Simulation summary

monoclinic ordered Mg0.125Cd0.5Zn0.375O (Pm) (-1.2% uniaxial strain along [001]) was studied in revTPSS (remark: doubtful: the gap is so narrow that the bands may be inverted), where its directionally averaged hole effective mass (harmonic mean) equals 0.212 mₑ. rhombohedral Hf2Zr2GeO10 (R-3m) was studied in r²SCAN, where its directionally averaged hole effective mass (harmonic mean) equals 1.406 mₑ. Within GGA-PBE, trigonal ordered In0.5Ga0.5N (P3m1) is found to have a directionally averaged hole effective mass (harmonic mean) of 0.199 mₑ. rhombohedral ordered Mg0.2Zn0.8O (R3m) (+3% biaxial strain in the (0001) plane) was studied in GGA-PBE, where its directionally averaged hole effective mass (harmonic mean) equals 0.526 mₑ, its E_strained − E_unstrained equals 15.62 meV/atom and its mean biaxial stress (tension positive) equals 6.735 GPa. Within r²SCAN, rhombohedral InBN2 (R3m) (at 2.5 GPa) is found to have a directionally averaged hole effective mass (harmonic mean) of 0.398 mₑ. paraelectric antimony sulfoiodide was studied in DFT-LDA (remark: doubtful), where its directionally averaged hole effective mass (harmonic mean) equals 0.477 mₑ. Within GFN1-xTB (tight binding), B6N5Sb (R32) (remark: doubtful: it relaxed to a cell whose proportions differ from the given one's by over 8%) is found to have a directionally averaged hole effective mass (harmonic mean) of 0.664 mₑ, a G_H of 77.91 GPa, a Hill-averaged Young's modulus of 196.3 GPa, an elastic stiffness constant C11 of 718.6 GPa and an elastic stiffness constant C12 of 267.0 GPa. tetragonal Li2BaTa2O7 (I4/mmm) (+1.5% uniaxial strain along [110]) was studied in r²SCAN (remark: doubtful), where its directionally averaged hole effective mass (harmonic mean) equals 1.421 mₑ. Within GGA-PBEsol, monoclinic CuMn2BiSe4 (Cm) (-2% uniaxial strain along [010]) (remark: doubtful: the gap is so narrow that the bands may be inverted) is found to have a directionally averaged hole effective mass (harmonic mean) of 0.944 mₑ. CaSrF2I2 (R-3m) was studied in GGA-PBEsol, where its directionally averaged hole effective mass (harmonic mean) equals 0.618 mₑ. Within GFN1-xTB (tight binding), β-silicon nitride (P6_3/m) is found to have a directionally averaged hole effective mass (harmonic mean) of 1.674 mₑ. Within WC, monoclinic ordered Hf0.5Zr0.5S2 (P2/m) (+2% biaxial strain in the (100) plane) is found to have a directionally averaged hole effective mass (harmonic mean) of 0.652 mₑ. Within GGA-PBE, orthorhombic Pb2TiSnO6 (Pmm2) (+0.5% biaxial strain in the (010) plane) is found to have a directionally averaged hole effective mass (harmonic mean) of 0.626 mₑ, an E_strained − E_unstrained of 0.227 meV/atom and a mean biaxial stress (tension positive) of 0.786 GPa. orthorhombic SnGePbSiO8 (Imm2) was studied in r²SCAN, where its directionally averaged hole effective mass (harmonic mean) equals 1.472 mₑ. hexagonal SiC (silicon carbide) (P-6m2) was studied in DFT-LDA (remark: doubtful), where its directionally averaged hole effective mass (harmonic mean) equals 0.698 mₑ. Experiment gives SiC (4H, P63mc) a hole mass of 1 m_e (density-of-states). tetragonal K3TaO8 (I-42m) (-0.75% biaxial strain in the (001) plane) was studied in DFT-LDA (remark: doubtful), where its directionally averaged hole effective mass (harmonic mean) equals 3.478 mₑ.